Task: estimate the r2SCAN+rVV10 result for the 121Sb Mössbauer spectrum of Ba5PtSb2 [Pnma, no. 62].
Answer: isomeric shift of Sb referred to InSb 1.19 mm/s, antimony nuclear quadrupole coupling e²Qq -2.34 mm/s, zz component of the Sb electric-field-gradient tensor in its principal axis system 5.34 ×10²¹ V/m² and electric field gradient asymmetry η at the antimony nucleus 0.17

Task: estimate the r²SCAN result for the 121Sb Mössbauer spectrum of Y4GaSb [C2/c].
Answer: isomeric shift of Sb referred to InSb 1.49 mm/s, antimony nuclear quadrupole coupling e²Qq -4.04 mm/s, zz component of the Sb electric-field-gradient tensor in its principal axis system 9.21 ×10²¹ V/m² and electric field gradient asymmetry η at the antimony nucleus 0.56

Task: estimate the r²SCAN result for the 121Sb Mössbauer spectrum of La5Ag2Sb [I4/mcm].
Answer: isomeric shift of Sb referred to InSb 1.40 mm/s, antimony nuclear quadrupole coupling e²Qq 4.20 mm/s, zz component of the Sb electric-field-gradient tensor in its principal axis system -9.57 ×10²¹ V/m² and electric field gradient asymmetry η at the antimony nucleus 0.00